First-principles data

We ran r²SCAN+rVV10 on the etch step (*Si)2(*SiH)SiH + F2(g) → (*Si)2(*SiH)SiF + HF(g) (F2 replacing H) on Si(100)-(2×1) passivated with one H per dimer atom (two per dimer) (1.18 nm^2 surface supercell) and found that its bond length of the newly formed Si–F bond in the product state is 1.61 Å.
We ran r²SCAN+rVV10 on the etch step (*O)2Si(OH)2 + HF(g) + H2O(g) → (*O)2SiF(OH) + H2O(g) + H2O(g) (HF replacing OH, with H2O as the proton's relay) on amorphous SiO₂ slab with an areal density of 4.1 OH per nm² (1.45 nm² cell, Si site starting with 1.60, 1.63, 1.64 and 1.64 Å bonds to O) (remark: one patch of a glass that a learned potential made; one site of one small amorphous model; the surface is metastable, as it has a lower form) and found that its bond length of the newly formed Si–F bond in the product state is 1.59 Å.